With RPBE, we obtain for P on Si's site near Si on V's site in VSi2 (space group P6222) (remark: not checked against measurements) a formation energy relative to that of off-center P on V's site of -0.21 eV.